Formula & Space group & System & Functional & Remark & Result \\
\hline
quartz-type GeO$_2$ & - & Hf dopant on a Ge site (Hf$_{\mathrm{Ge}}$), minimum-energy configuration at every charge state & HSEsol & not checked against measurements & minimum principal component of the elastic dipole tensor for q = 0 (positive = expansive) 1.7 eV; intermediate principal elastic dipole component, charge 0 (sign convention: positive = expansive) 4.1 eV; largest principal value of the elastic dipole tensor in charge state 0 (positive for lattice expansion) 7.0 eV \\
gaseous AlF(OH) & - & name: fluoro(hydroxo)aluminium & ωB97M-V//ωB97X-D3(BJ) & - & Al-centred 3s character of the orbital holding the additional electron in the structurally relaxed anion 57 %; Al-centred 3p character of the orbital holding the additional electron in the structurally relaxed anion 18 %; O-centred 2p character of the orbital holding the additional electron in the structurally relaxed anion 10 %; F-centred 2p character of the orbital holding the additional electron in the structurally relaxed anion 5 %; excess-electron MO fraction outside the free atoms' occupied AO shells (optimized anion) 9 %; root-mean-square (RMS) radius of the orbital occupied by the extra electron in the geometry-optimized anion 1.9 Å \\
A-type La$_2$O$_3$ & - & Sb dopant on a La site (Sb$_{\mathrm{La}}$), charge 0, atom: O with 1 Sb at 2.05 Å and 3 La at 2.43 Å, 2.1 Å from the defect & r2SCAN ΔSCF & such values missed their lab check & ΔE$_B$(O 1s) relative to the same site in the perfect lattice 0.60 eV; O 1s core-level binding energy shift relative to the average over O sites in the perfect crystal 0.73 eV; O 1s initial-state CLS vs. the equivalent site in defect-free bulk 0.49 eV; final-state relaxation contribution to the O 1s BE shift from the perfect-lattice value at the same site 0.11 eV \\
tungstenite (WS$_2$) & P6$_3$/mmc & Sn dopant on a S site (Sn$_{\mathrm{S}}$) & DD-RSH-CAM & - & PL FWHM (300 K, electron capture, initial charge 0) 0.21 eV \\
a-InGaZnO$_4$ at a low density of 4.75 g/cm³ & - & O atom (bonded to 3 In; 3.27 Å from the defect) at an O vacancy holding two H (charge 0; as two H on metals; the missing O was bonded to 2 In and 1 Zn; nearest metals In at 2.1 Å, In at 2.5 Å, Zn at 2.5 Å, Zn at 2.6 Å and Zn at 3.7 Å) & DFT (r2SCAN) & not checked against measurements; a learned potential made the glass; with the core hole its sign may differ & initial-state chemical shift of the O 1s binding energy from its mean in the defect-free film -0.17 eV; O 1s binding energy shift without final-state effects, relative to the same atom in the absence of the defect -0.40 eV \\
a free-standing (10-10) film of 6 cation layers cut from wurtzite (P63mc) AlN & - & 2×1 cell, with 2 HCl taken up on each face per 31 Å² cell & r2SCAN+rVV10 & not checked against measurements & relative change in interlayer spacing from the bulk value for cation layers 1 and 2 (layer 1 at the surface, mean of the two faces) 0.3 %; relative change in interlayer spacing from the bulk value for cation layers 2 and 3 (layer 1 at the surface, mean of the two faces) 0.0 %; relative change in interlayer spacing from the bulk value for cation layers 3 and 4 (layer 1 at the surface, mean of the two faces) 0.0 % \\
conversion of SiH$_4$* + F* into SiH$_3$* + HF* on the Si-terminated PtSi(011) slab (bulk cell with b < a < c) & - & - & optB88-vdW//rev-vdW-DF2 & not checked against measurements & energy of reaction with all species adsorbed separately 0.98 eV \\
pseudomorphic Al on bare c-TaN(100) & - & 2-monolayer film & r2SCAN+rVV10 & includes a change of the substrate itself; a soft, vacancy-free slab, unlike the real crystal; the slab's layers can slide, which moves energies by 0.2 eV & work function (WF) 3.98 eV; d$_{min}$(first layer–N_sub) 2.19 Å; first-layer Bader charge per atom 0.77 e; absolute Hirshfeld spin moment per atom of the top layer 0.00 μB \\
LaCl$_3$⁻ formation from gaseous LaCl$_3$(PH$_3$) by electron-induced dipolar dissociation with loss of PH$_3$⁺ & - & - & r2SCAN-D4//ωB97X-D3(BJ) & not checked against measurements & minimum energy thermochemically required for the reaction at 0 K 8.83 eV \\
supported cluster of 6 copper atoms on bare β-Mo$_2$N(001) & - & unreacted adsorbed state & DFT-PBEsol & the same calculation in r2SCAN+rVV10 missed its lab check; the heaped form may be barely stable, or a saddle; the flat form isn't level & energy of the heaped or upright form less the flat-lying form 1.64 eV \\
a Si dangling bond (backed by two N and one O) near the interface of Si2N2O on Si(001) & - & 3.4 Å into the amorphous Si2N2O from interface 2, total charge 0, reaction: Si-H → bare Si + H on a nearby anion & HISS & one path at one site in one model; a route with other bond changes is lower; not checked against measurements & forward energy barrier 3.27 eV; reverse activation energy 0.39 eV \\
surface step Si$_2$H$_6$* + Cl* ⟶ SiH$_3$SiH$_2$* + HCl* on C54-type TiSi$_2$(111) terminated by Si & - & - & rev-vdW-DF2 & not checked against measurements & energy of reaction with all species adsorbed separately 0.73 eV \\